Calculated properties

formula  symmetry  case  theory  remark  result
SrAl2ZrO6  I-42m, No. 121  -  DFT (PBEsol)  -  hole effective mass (harmonic mean over directions) 0.986 m_0
Ga2Al2GeO8  C2/m, No. 12  -  DFT (PBE)  -  hole effective mass (harmonic mean over directions) 3.550 m_0
In3Al3P4As2  Cm, No. 8  -  DFT (PBEsol)  -  hole effective mass (harmonic mean over directions) 0.252 m_0
Pb3TiZr2O9  Cmmm, No. 65  at 12 GPa  DFT-LDA  doubtful  hole effective mass (harmonic mean over directions) 0.398 m_0
PbZn5S3Se3  P3m1, No. 156  on the lattice of CdZn5S3Se3  DFT (PBE)  -  hole effective mass (harmonic mean over directions) 0.734 m_0
W3MoS4Se4  Cm  +1.6% biaxial strain in the (100) plane  GFN1-xTB (tight binding)  -  hole effective mass (harmonic mean over directions) 0.681 m_0; elastic strain energy 5.719 meV atom⁻¹; average of the two in-plane principal stresses (tension taken as positive) 3.104 GPa
SnGePbSiO8  Imm2  -  DFT (PBE)  -  hole effective mass (harmonic mean over directions) 1.571 m_0
Ta2O5  Cmmm, No. 65  +1.6% biaxial strain in the (001) plane, other dimensions held  SCAN  -  hole effective mass (harmonic mean over directions) 2.182 m_0
Al2ScInN4  R3m, No. 160  -  DFT (PBEsol)  -  hole effective mass (harmonic mean over directions) 0.684 m_0
AlPN2  -  two-dimensional (2D) nanosheet, +1.6% biaxial strain in its plane  PBE+D4  doubtful  hole effective mass (harmonic mean over directions) 1.438 m_0
SnSiO4  Pc  +1% biaxial strain in the (001) plane  r2SCAN meta-GGA  doubtful  hole effective mass (harmonic mean over directions) 4.306 m_0
ordered Si0.5Ge0.5O2  P-421m, No. 113  -  DFT (PBE)  -  hole effective mass (harmonic mean over directions) 1.333 m_0
Mg2InGa3O8  R-3m, No. 166  -  mBJ  doubtful  hole effective mass (harmonic mean over directions) 1.862 m_0
Ba4Y2ScSbSe10  Cm  -  r2SCAN meta-GGA  -  hole effective mass (harmonic mean over directions) 2.404 m_0
Mg3SSe2  P3m1, No. 156  -  DFT-LDA  doubtful: the cell isn't fully relaxed  hole effective mass (harmonic mean over directions) 0.516 m_0
cubic perovskite RbZnF3  Pm-3m  +1.5% biaxial strain in the (111) plane  WC+SOC  doubtful  hole effective mass (harmonic mean over directions) 1.161 m_0
Ga2AlN3  P3m1, No. 156  -  DFT-LDA  -  hole effective mass (harmonic mean over directions) 0.625 m_0
ordered CsBr0.5I0.5  P4/mmm, No. 123  -  BLYP  doubtful  hole effective mass (harmonic mean over directions) 1.436 m_0
GaSe  -  sheet  DFT (PBE)  doubtful  hole effective mass (harmonic mean over directions) 3.155 m_0
Ga2InN3  P-3m1, No. 164  -  DFT-LDA  doubtful  hole effective mass (harmonic mean over directions) 0.649 m_0
ordered W0.5Mo0.5S2  R3m, No. 160  -2.4% biaxial strain in the (0001) plane  GFN1-xTB (tight binding)  doubtful: it relaxed to a cell whose proportions differ from the given one's by over 8%  hole effective mass (harmonic mean over directions) 0.807 m_0; elastic strain energy 14.17 meV atom⁻¹; average of the two in-plane principal stresses (tension taken as positive) -5.717 GPa
Pb4SeSTe2  P2/m, No. 10  -  WC  doubtful  hole effective mass (harmonic mean over directions) 0.102 m_0
ordered In0.8Ga0.2P  Imm2, No. 44  -  DFT (PBE)  -  hole effective mass (harmonic mean over directions) 0.103 m_0
CdHgMg2Se4  Pmm2, No. 25  -  RPBE  -  hole effective mass (harmonic mean over directions) 0.303 m_0